First-principles data

crystal; symmetry; system; theory; remark; result
isolated Au adatom on strained Al(111) (in-plane εxx = εyy = −1.5%); -; -; r2SCAN+rVV10; not checked against measurements; "minimum activation energy for surface diffusion by hopping 0.128 eV; exchange diffusion barrier with a surface atom 0.689 eV"
nitrogen vacancy (V_N) in the vicinity of the Si3N4/GaN(1-100) interface; -; d = 1.6 Å from interface 2 into GaN, NN: 4 Ga; TASK; "one site in one model; not converged with the cell's size; the same calculation in HSE06 missed its lab check"; effective electron correlation energy, U_eff, of the defect in charge state +2 -0.25 eV
amorphous multicomponent oxide with In, Ga and Zn cations in a mole ratio of 2:1:1; -; "O atom (bonded to 2 In and 1 Ga; 2.61 Å from the defect) at interstitial H (charge -1; as H on metal; nearest metals In at 1.8 Å, In at 2.1 Å, In at 2.8 Å, Ga at 3.1 Å and In at 3.2 Å)"; r²SCAN; "such values missed their lab check; a learned potential made the glass; usually not the lowest form at this charge"; "¹⁷O QCC (C_Q) 4.97 MHz; electric field gradient asymmetry parameter 0.21"
CH2OH on Mo(110) in the presence of preadsorbed acac (2.3 ligands/nm²); -; 1.75 nm² cell, acac: acetylacetonate; rev-vdW-DF2; "this method missed its lab check on clean surfaces; the layer has a lower arrangement that the search missed"; energy of formation from CH4(g), H2O(g) and H2(g) 0.86 eV
interstitial oxygen in amorphous indium gallium zinc oxide (In:Ga:Zn = 1:3:2); -; at a site where it rests at charge 0 as a peroxide ion, with O bonded to Ga at 1.94 Å, Ga at 2.12 Å, and O bonded to Zn at 2.02 Å, Ga at 2.16 Å, Zn at 2.19 Å, Fermi level at the conduction band minimum, against ½O2; HSE06 (relaxed in HSE06); "a learned potential made the glass; not checked against measurements, and a related check on crystals missed; one site in one model; a lower form of another sort isn't counted"; formation energy in charge state -1 -0.55 eV
AlAs (F-43m) with Ge on 6.25% of the As sites (1.4×10²¹ cm⁻³); -; periodic array of neutral dopants, at the undoped r2SCAN lattice, no spin-orbit coupling; r²SCAN; not checked against measurements; "mean energy of the Ge p level in the valence band above the valence band edge -0.60 eV; bottom of the Ge p level in the valence band (above the valence band edge) -0.91 eV; upper bound of the Ge p resonance in the valence band relative to the VBM -0.28 eV; electron occupancy of the resonant Ge p level in the valence band 100 %; share on Ge of the Ge p level in the valence band 31 %"
Ge-Si bond breaking by acid hydrolysis (H3O⁺, aqueous) in the GeH(SiH3)(OH)-SiH3 cluster model of SiGe; -; 1 M etchant, +3 explicit H2O, direct reaction, no adduct formed; PBE0-D3(BJ)/SMD//B3LYP-D4; "this method missed its lab check; a structure keeps a stray imaginary mode; probably too high, as the hydronium must stay beside the bond"; ΔG‡ relative to separated reactants (Ge-O forming, Ge-Si breaking, H transfer, 25 °C) 179.6 kJ mol⁻¹
trigonal Ni2Al3; P-3m1; Co atom occupying an Al lattice site (Co(Al)), most favorable crystallographically distinct site; PBEsol on r2SCAN geometries; not checked against measurements; solution energy of Co relative to bulk Co and bulk Al 2.17 eV